Calculated properties

We ran r²SCAN on Hf2Si4TaZr (Pmmm, No. 47) and found that its formation energy is -0.40 eV per atom.

We ran r2SCAN+D3(BJ)-ATM+SOC on C4N5S3 (P-1, No. 2) (remark: doubtful: it includes the strain energy of another functional's geometry) and found that its formation energy is 0.30 eV per atom.

We ran PET-MAD-S 1.6 (machine-learned potential) on ordered Hg0.25Zn0.75Se (I-42m, No. 121) and found that its formation energy is -0.71 eV per atom.

When Hf3NbS8 (R-3m, No. 166) is calculated with HSE06+D3(BJ) (remark: doubtful: it includes the strain energy of another functional's geometry), the formation energy is -1.64 eV per atom.